Simulation summary

baddeleyite-type HfO2, F–Sc defect pair (F_O–Sc_Hf), charge 0, on the O site with 3 Hf at 2.04 to 2.14 Å, atom: Sc with 6 O at 2.05 to 2.31 Å and 1 F at 2.19 Å, part of the defect by r2SCAN ΔSCF (remark: such values missed their lab check, which had only other elements) => core-level Sc 2p binding-energy shift (relative to Sc on Hf's site at charge -1) 0.52 eV, initial-state part of the Sc 2p shift (relative to Sc on Hf's site at charge -1) 0.51 eV, final-state (screening) part of the Sc 2p shift (relative to Sc on Hf's site at charge -1) 0.01 eV
amorphous SiO2 slab terminated with OH at an areal density of 4.1 nm⁻², etch step (*O)3SiF + Cl2(g) → (*O)2SiClF + *OCl (Cl2 breaking the Si-O back bond), Si site, starting coordination 1 F (1.59 Å) + 3 O (1.60, 1.63, 1.63 Å), rupture of the 1.63 Å bond, lateral cell area 1.45 nm² by transition-state theory on r2SCAN+rVV10 (remark: this method missed its lab check on barriers; a lower path may exist; a spin crossing wasn't calculated; its electronic state is in doubt; one patch of a glass that a learned potential made; one site of one small amorphous model; the reference surface relaxed to a lower form; the surface is metastable, as it has a lower form) => log10 of the rate of crossing the barrier in s⁻¹ (from the gas at 1 Torr, per free site, 25 °C) -41.2, log10 of the rate of crossing the barrier in s⁻¹ (from the gas at 1 Torr, per free site, 250 °C) -22.2, log10 of the rate of crossing the barrier in s⁻¹ (from the gas at 1 Torr, per free site, 600 °C) -11.9, log10 of the rate constant of crossing the barrier in s⁻¹ (from the adsorbed state, 25 °C) -38.2, log10 of the rate constant of crossing the barrier in s⁻¹ (from the adsorbed state, 250 °C) -16.3, log10 of the rate constant of crossing the barrier in s⁻¹ (from the adsorbed state, 600 °C) -4.7